First-principles data

At the r²SCAN+U level, Np3SrRb4O12 (Im-3m, cubic) shows a rubidium 4p occupation number per atom of 5.9, a centroid of the occupied Rb 4p PDOS (E_VBM = 0) of -8.94 eV, a neptunium 6d occupation number per atom of 1.7, a centroid of the occupied Np 6d PDOS (E_VBM = 0) of -2.91 eV, a neptunium 5f occupation number per atom of 3.6 and a centroid of the occupied Np 5f PDOS (E_VBM = 0) of -1.31 eV. According to r2SCAN meta-GGA, GaIrLi2 (F-43m, cubic) has an iridium 5d occupation number per atom of 8.4, an occupied Ir 5d band centre relative to E_F of -2.26 eV, a gallium 4s occupation number per atom of 1.3, an occupied Ga 4s band centre relative to E_F of -6.94 eV, a gallium 4p occupation number per atom of 2.5 and an occupied Ga 4p band centre relative to E_F of -3.13 eV. According to r2SCAN meta-GGA, TaNpCe2N6 (P21/c, monoclinic) has a cerium 5d occupation number per atom of 1.4, an occupied Ce 5d band centre relative to E_F of -3.55 eV, a cerium 4f occupation number per atom of 1.0, an occupied Ce 4f band centre relative to E_F of -1.20 eV, a neptunium 6d occupation number per atom of 1.8 and an occupied Np 6d band centre relative to E_F of -4.14 eV. According to r2SCAN meta-GGA, Os3PuK2O12 (C2, monoclinic) has an osmium 5d occupation number per atom of 5.1, an occupied Os 5d band centre relative to E_F of -5.15 eV, an oxygen 2p occupation number per atom of 4.8 and an occupied O 2p band centre relative to E_F of -4.09 eV.